DFT results

crystal, space group, theory, elastic constant C11 [GPa], elastic constant C12 [GPa], elastic constant C13 [GPa], elastic constant C33 [GPa], elastic constant C44 [GPa]
BaCuNiAs2, I-4m2, PET-OMat-S (machine-learned potential), 110.2, 21.83, 47.96, 50.03, -0.70